At the B3LYP level, MgCd5S6 [#157] (remark: doubtful: it includes the strain energy of another functional's geometry) shows an energy of mixing from CdS and MgS in the P63mc structure of 0.770 meV/atom.
At the r2SCAN+rVV10 level, Mg2CdS3 [Cmc21] (remark: doubtful: it includes the strain energy of another functional's geometry) shows an energy of mixing from CdS and MgS in the P63mc structure of -0.308 meV/atom.